Cd2ZnS3 (space group C2), (100) surface, 12.0 Å film by r2SCAN+D4 → electron affinity 4.14 eV
Co₁₀Ag₃Pd (space group Pm) by MACE-MPA-0 (machine-learned potential) → E_form 0.23 eV per atom
Li4SSe (space group R-3m), (11-20) surface, 10.4 Å film by HSE06 → electron affinity 1.88 eV
WMo₂Si₆ (space group C222) by PBE → cell volume per atom 13.6 A^3/atom
Fe₃Ni₂, thin film exposing the (001) face, about 13 Å thick ({100} on the underlying tetragonal axes) by PBEsol → DOS within ~0.2 eV of EF 0.927 states/eV per atom, spin polarization P close to the Fermi level -54.01 %, largest single-site spin moment (m_max) 2.606 μ_B
(111) PdSb₂ surface (space group Pa3̄), 7.5 Å film by PBE → DOS within ~0.4 eV of EF 0.416 states/eV per atom
(110) zinc-blende SnGe surface, 8.6 Å film, hydrogen-capped by PBE+D3(BJ) → electron affinity 3.74 eV
In4P2AsSb (space group P1), Sn substituting for Sb, 1 in 4 by r2SCAN+rVV10 (remark: doubtful) → total spin magnetic moment of the cell 0.167 μ_B, largest single-site spin moment (m_max) 0.020 μ_B